Simulation summary

rhombohedral tin oxide (SnO) (R-3m, rhombohedral), in the NiO lattice by DFT (PBEsol) -> elastic constant C11 826.0 GPa, elastic constant C12 810.9 GPa, elastic constant C13 1028 GPa, elastic constant C33 590.1 GPa, elastic constant C44 240.5 GPa
Co2Pd2SiGe (P3m1), -1.5% uniaxial strain along [0001] by DFT (PBEsol) -> volume 13 Å³ per atom
ordered Hf0.5Zr0.5SeTe0.75S0.25, two-dimensional crystal, uniaxially strained by +2% along a shortest lattice vector by rSCAN -> electron affinity 5.0 eV
monoclinic platinum titanium silicide (Pt4TiSi3) (Pm, monoclinic) by DFT (PBEsol) -> density of states within about 0.2 eV of the Fermi level 0.354 states/eV per atom
cubic Au-Ni-Sn compound AuNi2Sn (Fm-3m, cubic) by r²SCAN+rVV10 -> density of states within about 0.2 eV of the Fermi level 0.491 states/eV per atom, mean Fermi velocity 7.161 10⁵ m/s
trigonal zirconium tin sulfide (ZrSn4S10) (P-3m1, trigonal), (0001)-plane biaxial strain: +1.6%, cell clamped out of plane by PBE+D3(BJ) -> mean distance to the nearest neighbour 2.593 Å, shortest distance from Zr to its first shell of neighbours 2.576 Å, longest distance from Zr to its first shell of neighbours 2.576 Å
trigonal aluminum indium nitride (Al2InN3) (P-3m1, trigonal) by AM05 -> calculated smallest direct gap 2.853 eV
monoclinic Hg6S2SeTe3 (Cm, monoclinic), (001)-plane biaxial strain: +2%, cell clamped out of plane by DFT-LDA -> mean distance to the nearest neighbour 2.649 Å, shortest distance from Se to its first shell of neighbours 2.665 Å, longest distance from Se to its first shell of neighbours 2.723 Å